{"formula": "α-cristobalite SiO2(101) with 4.9 single Si-OH groups per nm²", "case": "reaction O-Sb(NMe2)2* + H → O-Sb(NMe2)* + HNMe2 (ligand's removal by a hydrogen atom; following O-H* + Sb(NMe2)3 → O-Sb(NMe2)2* + HNMe2; the grafted Sb is bonded to one O of the surface), cell cross-section 1.63 nm² parallel to the surface", "xc": "rev-vdW-DF2//r2SCAN+rVV10", "remark": "not checked against measurements", "overall reaction energy, from separated reactants to separated products [eV]": -1.49}
{"formula": "the reaction Al(CH3)3* + RhCl(PF3)2* → Al(CH3)3Cl* + Rh(PF3)2* on Rh(100)", "xc": "RPBE//rev-vdW-DF2", "remark": "this method puts whole depositions too far uphill; a bond is so stretched that an adsorbate may be little more than its pieces; a ligand is bound by another atom than usual", "ΔE_rxn (species adsorbed separately) [eV]": 0.71}
{"formula": "the reaction CNH2* → NH2* + C* on Si-terminated Mo5Si3(110)", "xc": "r2SCAN+rVV10//rev-vdW-DF2", "remark": "not checked against measurements", "ΔE_rxn (species adsorbed separately) [eV]": -0.07}
{"formula": "Al(CH3)2* + CuCl* -> Al(CH3)2Cl* + Cu* on Al/Cu-terminated θ CuAl2 (101)", "xc": "optB88-vdW//rev-vdW-DF2", "remark": "this method puts whole depositions too far uphill", "ΔE_rxn (species adsorbed separately) [eV]": -0.30}
{"formula": "Ge(100)-(2×1):H with one H per dimer atom", "case": "etch step F2(g) → F (on a further Ge and a further Ge) + F (on the site's neighbour Ge), with the surface's Ge-Ge parted (the first reaction of F2 near the Ge-Ge back bond of (*Ge)2(*GeH)GeF), computational cell spanning 1.28 nm² in the surface plane", "xc": "HSE06-D3(BJ)//r2SCAN+rVV10", "remark": "not checked against measurements", "product energy relative to the separated reactants [eV]": -4.39}
{"formula": "clean Pt(111)", "case": "reaction Ta(NMe2)5 → Ta(NMe2)4* + NMe2* (dissociative adsorption), cell cross-section 1.07 nm² parallel to the surface", "xc": "RPBE//r2SCAN+rVV10", "remark": "not checked against measurements; a structure isn't fully relaxed; its electronic state is in doubt", "product energy referenced to the separated reactants, at the energetically preferred site found [eV]": 1.60}
{"formula": "elementary reaction Al(CH3)3(ads) + ZrBr4(ads) → Al(CH3)3Br(ads) + ZrBr3(ads) on the Al-terminated (110) surface of ZrAl3 (D0_23)", "xc": "RPBE//rev-vdW-DF2", "remark": "this method puts whole depositions too far uphill", "ΔE_rxn (species adsorbed separately) [eV]": 0.61}
{"formula": "step Ir(cyclo-C(CHCH3)CHCHCHCH)* → Ir* + cyclo-C(CHCH3)CHCHCHCH* on Ir(111) + 3.9 N/nm²", "case": "1.03 nm² of surface per periodic cell", "xc": "r2SCAN+rVV10//rev-vdW-DF2", "remark": "this method puts whole depositions too far uphill", "ΔE_rxn (species adsorbed separately) [eV]": 0.43}